Simulation summary

crystal & symmetry & case & theory & remark & result \\
\hline
amorphous SiO$_2$ with a methylated surface, used as a model of SiOCH, having 2.8 Si-CH$_3$ and 1.4 OH per square nanometer & - & reaction O-H* + GeH4 → O-GeH3* + H2, supercell area of 1.45 nm² & r2SCAN+rVV10 & one patch of a glass that a learned potential made; the slab may have a lower form & length of the Ge-O bond created by the reaction, measured in the product 1.79 Å \\
dissociative electron ionisation of an isolated As(NCO)$_3$ molecule into As(NCO)$_2$⁺, neutral NCO and 2 outgoing electrons & - & - & ωB97M-V//ωB97X-D3(BJ) & not checked against measurements & 0 K thermochemical limit for the reaction 11.28 eV \\
bare Co(0001) & - & Cl atom (in AlCl; bonded to Al) of reacted AlCl3 (split into AlCl (on Co) and 2 × Cl (on Co)), coverage 1.19 per nm² & RPBE ΔSCF on r2SCAN+rVV10 geometries & its lab check passed, but had no case like this; other products may be lower & Cl 2p3/2 binding energy (referenced to the Fermi level, calibrated to one measured line) 198.93 eV \\
clean Ge(100)-p(2×2) with buckled dimers & - & C atom (bonded to 3 H and C) of intact adsorbed acetic acid, at a coverage of 0.78/nm² & HSE06 ΔSCF on r2SCAN+rVV10 geometries & less sure, as electrons probably drifted into a level that the hole pulls down & E$_B$(C 1s) (adsorbate-free surface E$_{vac}$ = 0, calibrated to one experimental line) 291.19 eV \\
wurtzite ZnO & P63mc & Pt on Zn's site, charge +2, spin 1, about C3v symmetry, nucleus: Pt with 5 O at 2.00 to 2.03 Å, part of the defect and with the most spin & DD-PBE0 on HSE06 geometries & transition-metal guests' couplings missed their lab check; the ground state is unsure; much of the isotropic part may be the PAW potential's error; the orbital term is left out, and may be large & A$_{iso}$(¹⁹⁵Pt) -1207 MHz \\
polar orthorhombic (Pca21) HfO2 with Ce on 12.5% of the cation sites & - & stress-free, one quasi-random Hf28Ce4O64 cell & r2SCAN+rVV10 & - & unit-cell parameter a 5.272 Å; cell parameter b 5.073 Å; cell length c 5.105 Å \\
α-trisilicon tetranitride & - & Ir$_{\mathrm{Si}}$ center, 6c Wyckoff site, 4 N neighbors, mean distance 1.74 Å & r2SCAN & the spin is unsure & unpaired-spin count for q = -5 0.0; local magnetic moment on the Ir atom in charge state +2, within its PAW sphere 0.21 μ_B; local magnetic moment on the Ir atom in charge state 0, within its PAW sphere 0.55 μ_B; local magnetic moment on the Ir atom in charge state -2, within its PAW sphere 0.55 μ_B; local magnetic moment on the Ir atom in charge state -4, within its PAW sphere 0.58 μ_B \\
the reaction SiI3CH3* → SiI2CH3* + I* on Si-terminated TaSi2(10-12) & - & - & harmonic transition-state theory on RPBE//rev-vdW-DF2 & the reactant is unbound in this method, so this means little & log10 k$_{fwd}$ (s⁻¹) at 200 °C 9.5; log10 k$_{fwd}$ (s⁻¹) at 300 °C 10.0; log10 k$_{fwd}$ (s⁻¹) at 400 °C 10.4 \\
the reaction NH* + O* → OH* + N* on Si-terminated hexagonal MoSi2(10-11) & - & - & optB88-vdW//rev-vdW-DF2 & not checked against measurements & energy of reaction with all species adsorbed separately 0.83 eV \\
inward migration of H at the CoSi$_2$(111) surface with Si termination & - & H coverage 10.1 nm⁻² (5 per cell), least strongly bound atom, lowest-energy adsorption site → lowest-energy subsurface site (depth ≤ 2.58 Å), others stay on the surface & rev-vdW-DF2 & not checked against measurements; the thin clean slab is slightly more stable with its upper planes slid; rough, as the saddle is mainly a motion of other atoms; the saddle leads to a state with another adatom moved & zero-point vibrational energy (ZPVE) correction to the barrier height -0.04 eV; attempt frequency at 300 °C 8.8e+12 s⁻¹ \\
4-layer MoSe$_2$ with AbA BcB AbA BcB stacking & - & stacking sequence read from the bottom up, capital letters denote anions & LDA & not checked against measurements & van der Waals gap between the facing atomic planes of layers 1 and 2 from the bottom 3.040 Å; van der Waals gap between the facing atomic planes of layers 2 and 3 from the bottom 3.047 Å; van der Waals gap between the facing atomic planes of layers 3 and 4 from the bottom 3.042 Å \\
the reaction Ti(CH3CH(CH3)O)2(NH2)* → Ti(CH3CH(CH3)O)2(NH)* + H* on N/Ti-terminated TiN(100) & - & - & rev-vdW-DF2 & this method puts whole depositions too far uphill & energy of reaction with all species adsorbed separately 0.50 eV \\